Compound  System  Method  Remark  Thermodynamic threshold energy at 0 K [eV]
gas-phase dissociative electron attachment e⁻ + Y(iPr-fmd) → Y + iPr-fmd⁻  iPr-fmd: N,N'-diisopropylformamidinato  B2GP-PLYP-D3(BJ)//ωB97X-D3(BJ)  not checked against measurements; an atom's spin-orbit lowering may be too small  2.78
the gas-phase dissociative ionization e⁻ + GaCl3(PH3) → GaCl3 + PH3⁺ + 2 e⁻  -  CCSD(T)//ωB97X-D3(BJ)  not checked against measurements  10.48
the gas-phase dissociative electron attachment e⁻ + WCp(NO) → W(NO) + Cp⁻  -  B2GP-PLYP-D3(BJ)//ωB97X-D3(BJ)  not checked against measurements; a ground state's spin is unsure  2.73
gas-phase DEA reaction RuClBr2 + e⁻ → RuBr2 + Cl⁻  -  r2SCAN-D4//ωB97X-D3(BJ)  not checked against measurements  -0.68
the gas-phase ion-pair formation e⁻ + Rh(CO)(NH3) → Rh(CO)⁻ + NH3⁺ + e⁻  -  ωB97M-V//ωB97X-D3(BJ)  not checked against measurements; unsure, as CCSD(T) disagrees  10.52
gas-phase dissociative electron attachment e⁻ + InH(NEt2) → In(NEt2)⁻ + H  -  CCSD(T)//ωB97X-D3(BJ)  not checked against measurements  0.89
dissociative (e,2e) ionization of gas-phase Mg(O2CH) to Mg⁺ and neutral O2CH  -  r2SCAN-D4//ωB97X-D3(BJ)  not checked against measurements  11.08
dissociative ionization of gaseous AsH2(OH) into AsH(OH) + H⁺ + 2 e⁻ by electron impact  -  CCSD(T)//ωB97X-D3(BJ)  not checked against measurements  16.53
gas-phase NCO⁺ formation via e⁻ + SiH2(NCO) → SiH2 + NCO⁺ + 2e⁻  -  ωB97M-V//ωB97X-D3(BJ)  not checked against measurements  15.54
the gas-phase dissociative ionization e⁻ + Se(NMe2)2 → Se(NMe2) + NMe2⁺ + 2 e⁻  -  B2GP-PLYP-D3(BJ)//ωB97X-D3(BJ)  not checked against measurements; a ground state's spin is unsure; the ion is taken intact, though it has a lower isomer  10.58
W(PF3)2⁻ + PF3 channel of dissociative attachment to W(PF3)3 in the gas phase  -  PBE0-D3(BJ)//ωB97X-D3(BJ)  not checked against measurements  0.92
the gas-phase dissociative electron attachment e⁻ + Ta(SH)5 → Ta(SH)4⁻ + SH  -  ωB97M-V//ωB97X-D3(BJ)  not checked against measurements; a ground state's spin is unsure; spin-contaminated  0.93